Computed values

Compound  Symmetry  Method  Result
Cs₄TeI₂  I4/mmm, No. 139  r2SCAN+rVV10  K_0 12 GPa
Cu₁₅Zn₈GeS₂₄  P3m1, No. 156  r²SCAN  E_form -0.5 eV/atom